With DD-PBE0 on HSE06 geometries, we obtain for an indium–zinc defect pair (In(Ga)–Zn(Ga)) in beta-gallium oxide (charge 0, spin 1/2, on the Ga site with 4 O at a mean 1.84 Å and the Ga site with 6 O at a mean 2.00 Å, about Cs symmetry, nucleus: Ga with 6 O at 1.92 to 2.08 Å, 2.05 Å from the atom with the most spin, mean of 2 alike) a ⁶⁹Ga quadrupolar coupling constant CQ of 15.1 MHz and a local spin population from Voronoi analysis of -0.006 electrons. Calculations on a manganese–sulfur defect pair (Mn(Ga)–S(N)) in wurtzite gallium nitride (charge 0, spin 5/2, about Cs symmetry, nucleus: Ga with 4 N at 1.91 to 1.97 Å, 3.3 Å from the atom with the most spin) with r2SCAN on HSE06 geometries yield a ⁶⁹Ga quadrupolar coupling constant CQ of -12.4 MHz and a local spin population from Voronoi analysis of 0.009 electrons.